B1 lead sulfide(110) surface, 8.3 Å film by r²SCAN -> surface energy 0.29 J/m2
In3S (R-3m) by GGA-PBEsol -> volume 24.5 Å³/atom
ZnAlAsS (R3m) by GGA-PBEsol -> elastic constant C13 39.96 GPa, elastic constant C33 140.9 GPa, elastic constant C44 32.31 GPa, Poisson's ratio (Hill average) 0.282, longitudinal speed of sound in a polycrystal 5.562 km/s, transverse speed of sound in a polycrystal 3.063 km/s
HfTi4C5 (C2/m) by GGA-PBEsol -> density of states within about 0.2 eV of the Fermi level 0.150 states/eV per atom
orthorhombic SrCuO2, bromine on the oxygen site (Br_O) (3-fold site), 1 in 16 by GGA-PBEsol -> density of states within about 0.4 eV of the Fermi level 0.202 states/eV per atom
Rh2NiAl4 (R-3m), (0001) surface, 6.7 Å film by HISS -> density of states within about 0.2 eV of the Fermi level 0.326 states/eV per atom
PtCoO2 delafossite by PET-OMAD-S (machine-learned potential) -> volume 10.1 Å³/atom
Mg3Sc2Co2 (P2/m) by HSEsol+SOC -> density of states within about 0.4 eV of the Fermi level 0.405 states/eV per atom